DFT results

| formula | symmetry | system | method | on-site force constant along the stiffest axis (all other atoms fixed) [eV/Å²] | on-site force constant along the intermediate principal axis (all other atoms fixed) [eV/Å²] | self-force constant along the softest principal axis with the rest of the lattice frozen [eV/Å²] |
|---|---|---|---|---|---|---|
| Si | - | complex of C on a lattice site and S on a lattice site, charge 0, C3v symmetry, atom: the defect's S, with 3 Si as neighbours | DFT-r2SCAN | 9.70 | 9.61 | 4.94 |
| 4H-SiC | P6_3mc | complex of a C-on-Si antisite defect and O incorporated on the C sublattice, 4H polytype, charge 0, Cs symmetry, atom: the defect's O, with 3 Si as neighbours | DFT-r2SCAN | 15.3 | 15.0 | 9.50 |
| monoclinic HfO2 | P21/c | Ba on Hf's site next to Si on Hf's site, charge -2, C1 symmetry, atom: the defect's Si, with 5 O as neighbours | DFT-r2SCAN | 41.0 | 31.4 | 12.7 |